Computed values

LAK on r2SCAN geometries run on SiGe (F-43m) with Al on 1.56% of the Ge sites (3.7×10²⁰ cm⁻³), ordered alloy, periodic array of neutral dopants, at the undoped r2SCAN lattice, no spin-orbit coupling (remark: not checked against measurements) finished: E_V − E_F (undoped host with the same number of holes in jellium) = 0.187 eV
r²SCAN run on Si (Fd-3m) with Ga on 3.12% of the Si sites (1.5×10²¹ cm⁻³), periodic array of neutral dopants, at the undoped r2SCAN lattice, no spin-orbit coupling (remark: not checked against measurements) finished: distance of E_F below the VB edge = 0.367 eV, depth of the Fermi level below the CBM = 1.046 eV